Simulation summary

We ran LAK on r2SCAN geometries on an O atom (bonded to 1 In and 2 Ga at 1.83 to 2.38 Å) in InGaZnO4 (amorphous, quench rate = 270 K/ps) (quenched structure 6, no defects) (remark: such values missed their lab check; a learned potential made the glass) and found that its C_Q (e²qQ/h) of ¹⁷O is 5.41 MHz.